Simulation summary

Compound	Case	Method	Remark	Bader charge of the attacked Si [e]	Bader charge of the leaving C [e]
hydrogenated amorphous silicon carbide (a-SiC:H, 42 at.% H, Si40C44H60 cell)	reaction Si-CH3 + H2S → Si-SH + CH4 of one molecule with one Si-CH3 bond, silicon–carbon bond of 1.88 Å taken as representative, attacked silicon with 4 C neighbours, leaving carbon bonded to 3 H and 1 Si at 106°, 108° and 120° to the bond, before any molecule is present	r2SCAN+rVV10	the glass is a bond-switching model	2.78	-0.73